{"formula": "Ga₂AlP₃", "sg": "P3m1", "xc": "GW (G0W0 from PBE)", "calculated Eg [eV]": 2.21}
{"formula": "InSnTe₂", "sg": "P4/mmm", "case": "biaxial ε∥ = -1%, (001) plane", "xc": "r²SCAN", "mean Fermi speed [10⁵ m/s]": 6.329, "E(ε) − E(0) [meV per atom]": 1.591, "average in-plane stress (σxx + σyy)/2 (tensile > 0) [GPa]": -0.612}
{"formula": "ZnHgS₂", "sg": "P3m1", "xc": "PBEsol", "reciprocal of the direction-averaged inverse hole effective mass [m_0]": 0.160}
{"formula": "AlF3", "sg": "Pm-3m", "case": "+2% biaxial strain in the (001) plane, other dimensions held", "xc": "PBEsol", "E(ε) − E(0) [meV per atom]": 9.626, "average in-plane stress (σxx + σyy)/2 (tensile > 0) [GPa]": 6.263}
{"formula": "In₃AlGa₂P₆", "sg": "P31m", "case": "biaxial ε∥ = -1%, (0001) plane", "xc": "GFN1-xTB (tight binding)", "E(ε) − E(0) [meV per atom]": 2.196, "average in-plane stress (σxx + σyy)/2 (tensile > 0) [GPa]": -1.476}
{"formula": "HfWVC₃", "sg": "P3̄m1", "xc": "PBEsol", "density of electronic states g(E) within roughly 0.4 eV on either side of the Fermi level [states/eV per atom]": 0.435}
{"formula": "B3 AlSb", "xc": "GW (G0W0 from PBE)", "calculated Eg [eV]": 1.74, "measured": "band gap = 1.6 eV (300 K)"}
{"formula": "Ge₂Si₃", "sg": "R3̄m", "xc": "r²SCAN", "V/N [Å³ per atom]": 21.1}
{"formula": "PtNi3Si4", "sg": "Pm", "case": "+1% biaxial strain in the (001) plane", "xc": "PBE", "V/N [Å³ per atom]": 13.2}
{"formula": "lucabindiite (KAs₄O₆Cl)", "xc": "HSE06@PBE", "calculated minimum direct energy gap [eV]": 4.476}
{"formula": "SnGe₇", "sg": "Pmm2", "xc": "r2SCAN+SOC", "remark": "doubtful: it includes the strain energy of another functional's geometry", "ΔHf [eV per atom]": 0.04}
{"formula": "PbFCl-type BaFBr", "case": "ε_[110] = +2.4%, uniaxial", "xc": "PBEsol", "unit-cell edge length a [Å]": 4.507, "lattice constant c [Å]": 7.277, "density ρ [g/cm^3]": 5.308, "mean nearest-neighbour (NN) spacing [Å]": 2.879, "shortest bond length from F to its first coordination sphere [Å]": 2.647, "longest F bond length in the first coordination shell [Å]": 2.647, "measured": "unstrained BaFBr (tetragonal, P4/nmm): density = 4.96 g/cm³; unstrained BaFBr (PbFCl type, P4/nmm): a = 4.508, c = 7.441 Å (single crystal, X-ray diffraction)"}